Calculated properties

InScCs<sub>2</sub>F<sub>6</sub> in Fm-3m, cubic by r²SCAN+rVV10 → formation energy -3.34 eV/atom
PbSnP<sub>2</sub>O<sub>8</sub> in R-3, rhombohedral by GGA-PBEsol → formation energy -2.02 eV/atom